Computed values

Crystal; Symmetry; Method; Result
tetragonal Fr2K5O2Br3; I4/mmm; r²SCAN+rVV10 shifted to the HSE06 gap; "theoretical excess of the optical onset over the energy gap 0.07 eV; direct optical absorption onset E_onset at 10 μm⁻¹ 5.26 eV; direct contribution to the absorption coefficient at 589 nm 0.00 per μm; η_max of an ideal 0.5 μm thick solar cell (direct transitions only) 15.9 %"
hexagonal CaCu; P6_3/mmc; r²SCAN+rVV10; formation energy from the elements -0.07 eV/atom
rhombohedral Y2Fe12Co5; R-3m; r²SCAN; "nearest-neighbour Co–Co distance 2.29 angstrom; dNN(Fe–Co) 2.42 angstrom; dNN(Y–Fe) 3.01 angstrom"
tetragonal YbF2; P4_2/mnm; r²SCAN; "reflectance (λ = 450 nm) 7 %; reflectance (λ = 550 nm) 10 %; reflectance (λ = 633 nm) 5 %; reflectance (λ = 650 nm) 5 %"